First-principles data

According to r²SCAN, F interstitial in low-density amorphous InGaZnO4 (5.24 g/cm³) (net charge -1, threefold-coordinated fluoride, F–Ga distance 1.96 Å, F–In distances 2.38 and 2.54 Å) (remark: a learned potential made the glass) has an ω_max of the defect (harmonic, host fixed) of 385 cm⁻¹ and an atoms-in-molecules (AIM) charge on that fluorine atom of -0.81 e.